DFT-r2SCAN gives AlOsRuTa (space group F$\bar{4}$3m) a volume of 14.7 Å³ per atom. r²SCAN+rVV10 predicts that BaUI6 (space group Cc) has a volume of 46.9 Å³ per atom.